First-principles data

BLYP run on TiMo in No. 221, with the lattice vectors of NbTi finished: calculated VBM–CBM gap = 0.00 eV
PBEsol run on ordered Sn0.5Ge0.25Si0.25O2 in No. 5 finished: calculated VBM–CBM gap = 2.63 eV
TPSS run on PdRh2Fe in No. 99 finished: calculated VBM–CBM gap = 0.00 eV
HSE06@PBE run on 19H-SiC in P3m1 finished: calculated VBM–CBM gap = 2.91 eV; vs expt.: SiC (4H, P63mc): band gap 3.26 eV (300 K)